Q: What does r²SCAN give for MgTiN2 [R-3m]?
A: The density is 4.26 g/cm³, the energy above competing phases is -119 meV/atom and the cohesive energy is 5.56 eV/atom.